{"formula": "La6CoRh2Au", "sg": "R3", "xc": "DFT-r2SCAN", "Im ε_inter at ħω = 0.5 eV": 65, "Im ε_inter at ħω = 0.75 eV": 44, "Im ε_inter at ħω = 1 eV": 38, "Im ε_inter at ħω = 1.25 eV": 27, "Im ε_inter at ħω = 1.5 eV": 25, "Im ε_inter at ħω = 2 eV": 18}
{"formula": "Zr6RuIn2", "sg": "P-62m", "xc": "DFT-r2SCAN", "Im ε_inter at ħω = 3 eV": 15, "Im ε_inter at ħω = 5 eV": 9.1}
{"formula": "Cu3Au5", "sg": "Cmmm", "xc": "DFT-r2SCAN", "Im ε_inter at ħω = 0.5 eV": 83, "Im ε_inter at ħω = 0.75 eV": 22, "Im ε_inter at ħω = 1 eV": 9.3, "Im ε_inter at ħω = 1.25 eV": 4.9, "Im ε_inter at ħω = 1.5 eV": 2.9, "Im ε_inter at ħω = 2 eV": 6.9}
{"formula": "CaY2Si6", "sg": "P6/mmm", "xc": "DFT-r2SCAN", "Im ε_inter at ħω = 0.5 eV": 61, "Im ε_inter at ħω = 0.75 eV": 55, "Im ε_inter at ħω = 1 eV": 45, "Im ε_inter at ħω = 1.25 eV": 39, "Im ε_inter at ħω = 1.5 eV": 33, "Im ε_inter at ħω = 2 eV": 15}